Compound	Symmetry	Method	Electron effective mass [m_e]
wurtzite MgO	P63mc	DFT-PBEsol	0.34